Simulation summary

Task: estimate the r²SCAN+D4 result for rhombohedral LuBiTe₃ (space group R3m, rhombohedral).
Answer: net magnetic moment μ 0.00 μB/atom